{"formula": "calcium tin sulfide (CaSn2S3)", "sg": "#164", "xc": "DFT (r2SCAN)", "CBM effective mass [mₑ]": 0.24}